Calculated properties

LiCo2S2O2 (Cm), +2.4% isotropic strain within the (001) plane | PBEsol | computed band gap 0.0 eV
Li2SbNbO6 (R3) | PBEsol | computed band gap 2.8 eV
ordered Hf0.4Zr0.6O2 (C2/m), [001], [010] shear strain component = +3% | r²SCAN | computed band gap 4.0 eV
Al4Sb3P (P-43m), +3% uniaxial strain along [111], other dimensions held | GW (G0W0 from PBE) | computed band gap 1.2 eV
YScGaN3 (P3m1) | revPBE+SOC | computed band gap 0.8 eV
o-hafnium oxide (Pca2_1), -1.5% isotropic strain within the (001) plane | LDA | computed band gap 4.3 eV; vs measured: unstrained HfO2 (phase not stated): band gap 5.78 eV
CdHgSeTe (P3m1) | HSE06 | computed band gap 0.2 eV
HfTiGe2 (Pmmn) | PBEsol | computed band gap 0.0 eV
Al3As2Sb (I-4m2), Imm2 configuration | PBE0@PBE | computed band gap 2.4 eV
LiZrPt2 (Fm-3m) | PBEsol | computed band gap 0.0 eV
HfSnSi2O8 (Pmmm) | PBE0@PBE | computed band gap 4.7 eV
ordered PtSe1.5Te0.5 (P3m1) | r²SCAN | computed band gap 0.0 eV
InSb3SeTe5 (Cm), in the BiSb3SeTe5 lattice | LDA | computed band gap 0.0 eV
smithsonite (zinc carbonate) | PBE+D3 | computed band gap 3.7 eV
cadmium chloride (P6_3mc), in the CdBr2 lattice | PBE+D3+SOC | computed band gap 3.5 eV; vs measured: unstrained CdCl2 (phase not stated): band gap 6.7 eV (35 K, approximate, onset of interband transition above exciton peak, reflectance)
Cs3NbO8 (I-42m) | SCAN | computed band gap 3.4 eV